Simulation summary

Within AM05, N6TaW5 [#156] is found to have a density of states within about 0.4 eV of the Fermi energy of 0.676 states/eV per atom. A neutral Rb interstitial (Rb_i) in BrCl3Cs2Rb2 [#25] (biaxial ε∥ = +0.8% on (100) ≡ {110}_tet, 32 atoms/cell) was studied in r2SCAN (remark: doubtful: the moment doesn't fit the electron count, so bands are partly filled on this k-mesh), where its theoretical largest energy gap near the Fermi level equals 4.942 eV and its theoretical HOMO-LUMO energy gap ΔEHL equals 0.000 eV. Within PBEsol, a neutral vacancy on the Zr sublattice (V_Zr) in N4Nb2TaZr [#187] (32-site supercell) is found to have a density of states within about 0.4 eV of the Fermi energy of 0.270 states/eV per atom. AuP2Tl [#160] was studied in PBE+D3, where its theoretical Eg equals 0.00 eV. Within PBEsol, Al2AsGaSb2 [#44] (remark: without LO-TO splitting) is found to have a maximum zone-center phonon frequency (no LO-TO splitting) of 347 cm^-1. Within RPBE+D3, C substituting for N (next to 3 Si) in Ge3Si3N8 [P-6] (1 in 16) is found to have a theoretical largest energy gap near the Fermi level of 1.310 eV and a theoretical HOMO-LUMO energy gap ΔEHL of 0.678 eV. Within r2SCAN, the (010) surface of InAlN2 [Cm] (8.3 Å film) is found to have an average nearest-neighbour interatomic distance of 1.916 angstrom, a z_max − z_min of the slab's atomic positions of 6.950 angstrom and a separation of the closest pair of atoms of 1.797 angstrom. Ge substituting for P (next to 1 B) in AlBP2 [C2/m] (12.5% Ge) was studied in PW91, where its density of states within about 0.4 eV of the Fermi energy equals 0.081 states/eV per atom.